First-principles data

SSeTe4Zn6 (Cm) by r2SCAN+rVV10 (remark: doubtful: it includes the strain energy of another functional's geometry) → heat of formation -0.50 eV per atom
GeSi2TaW2 (Amm2) by r²SCAN → heat of formation 0.18 eV per atom
PdRb2SSe (Cm) by PET-MAD-S 1.6 (machine-learned potential) → heat of formation -1.07 eV per atom
ZnInGaSnN4 (Amm2), Cm order with 50% unlike pairs by AM05 (remark: doubtful: it includes the strain energy of another functional's geometry) → heat of formation -0.18 eV per atom
PdSb3Sr (I4mm) by OFR2 → heat of formation -0.53 eV per atom
Ba2O5Y2 (P2_1/c) by r²SCAN (remark: doubtful: the cell's symmetry or starting geometry may have kept it from a lower structure) → heat of formation -3.21 eV per atom
Co2Se (Cmcm) by rev-vdW-DF2 → heat of formation -0.13 eV per atom
NbPS2Sr (P4/mmm) by MS-PBEl → heat of formation -0.97 eV per atom
AlPd4 (I4/m) by PET-OMat-S (machine-learned potential) → heat of formation -0.52 eV per atom
Cs4CdIn2Cl12 (R-3m) by MS0 → heat of formation -1.66 eV per atom
Zr3Ti3CN2 (P31m) by HSE06 (remark: doubtful: it includes the strain energy of another functional's geometry) → heat of formation -1.09 eV per atom
Mo2NiW (P4/mmm) by GGA-PBEsol → heat of formation 0.12 eV per atom